DFT results

| compound | symmetry | case | functional | remark | result |
|---|---|---|---|---|---|
| freestanding (100)-oriented HfO2 thin film 6 cation layers thick, cut from the ferroelectric orthorhombic Pca2_1 phase | - | polar axis c, unpassivated 1×2 cell, 1 Zr replacing Hf in a 51 Å² cell, dopants in the surface layer of cations | LDA on r²SCAN+rVV10 geometries | the same calculation in r2SCAN+rVV10 missed its lab check | segregation energy from the film's middle (negative if favorable) -0.106 eV per Zr |
| Ti2CN | I41/amd | migration of the O interstitial, O replacing N by kick-out at equilibrium, rate-limiting saddle for three-dimensional diffusion, O first shell 2 C + 4 Ti + 1 N | r2SCAN | - | d_min(O-C) 1.71 angstrom; d_min(O-Ti) 1.91 angstrom; d_min(O-N) 2.22 angstrom; d(O–nearest ideal C site) 1.53 angstrom; site-to-site distance d for the O jump 0.78 angstrom |
| MgO | Fm-3m | Gd on Mg's site, charge +1 | r²SCAN + T-matrix | not checked against measurements; the defect's scattering is probably a little low; a charged defect's resonance can depend on the cell's size | lowest resonant phonon-scattering frequency, sharp or broad, from the scattering phase shifts 4.0 THz |
| diffusion of the Si self-interstitial along the coincidence interface of tetragonal MoSi2(110) with β-Si3N4(0001) | - | coincidence-site match of 3:1 surface cells, θ = 29.9°, Si3N4 strain 3.1%, 2.8% | RPBE | the same calculation in r2SCAN missed its lab check; an idealized interface; may depend on the cell's width | migration barrier in the easiest direction minus the bulk's, plus the segregation energy -3.89 eV |